CuBr(110), top Cu atom (originally bonded to 3 Br) carrying 1 py (py = pyridine), 1.78 nm² cell; r2SCAN+rVV10 (remark: the whole slab distorted, so it may not be the real surface); Cu Bader charge 0.60 e; summed ligand Bader charge 0.06 e; Cu atom outward displacement 0.79 Å; shortest Cu-surface bond distance, d_min 2.45 Å; no. of Cu-surface bonds left 3